Calculated properties

At the MACE-MPA-0 (machine-learned potential) level, Fe₃Co (Cmmm) (uniaxially strained by +1.6% along [100]) shows a strain energy per atom of 1.502 meV per atom and a uniaxial stress σ (positive in tension) of 2.523 GPa.